DFT results

Q: What does hybrid DFT (HSE06) give for Pt migration by the interstitial mechanism in GeO2 [P42/mnm] (rutile, charge +2)?
A: The energy barrier for migration along [0 0 1] is 1.49 eV.

Q: What does RPA+ on r2SCAN's orbitals give for As-vacancy-assisted migration of As-site P in zinc blende GaAs (-1 charge state) (remark: r2SCAN's gap at that k-point is only 0.50 eV in one structure, and the RPA is unsure at small gaps; r2SCAN's own value at that k-point differs by 0.48 eV from that with the cell's usual sampling, so the defect's levels disperse or its state differs; this method missed its lab check)?
A: The migration energy E_m for 3D transport is 2.41 eV.

Task: estimate the DFT (r2SCAN) result for interstitial Na diffusion in zinc blende ZnTe (+1 charge state) (remark: this method missed its lab check).
Answer: migration energy E_m for 3D transport 0.91 eV

Task: estimate the RPA+ on HSE06's orbitals result for interstitial Mg diffusion in zinc blende GaSb (+2 charge state).
Answer: migration energy E_m for 3D transport 0.63 eV

Q: What does r2SCAN on a learned potential's paths give for O diffusion via vacancies in cubic antiperovskite Ca3GeO [Pm-3m] (ion charge: -2, path: the easiest)?
A: The migration energy is 3.98 eV.

Q: What does hybrid DFT (HSE06) give for interstitial Au diffusion in diamond-cubic Si (+1 charge state)?
A: The migration energy E_m for 3D transport is 0.11 eV.

Task: estimate the CCSD(T) embedded in RPA+ result for interstitial F diffusion in wurtzite BeO (-1 charge state) (remark: this method missed its lab check).
Answer: migration barrier in the (0 0 1) plane 0.63 eV

Q: What does RPA+ on r2SCAN's orbitals give for interstitial Fe diffusion in ordered zinc blende Si0.5Ge0.5 (neutral, unpaired electrons: 2) (remark: The search reached its limit of time before it had tried every likely hop, so a lower path is likelier than usual)?
A: The migration energy E_m for 3D transport is 0.72 eV.